DFT results

crystal; system; method; remark; molecular adsorption energy (negative if bound) [eV]
bare Ru(0001); "bis(cyclopentadienyl)cobalt adsorbed on a full inhibitor layer of aniline (bound by aniline → C6H6N* + ½ H2; 1.9 per nm²), less one molecule per cell,, 1.57 nm² cell"; rev-vdW-DF2//r²SCAN+rVV10; not checked against measurements; -1.31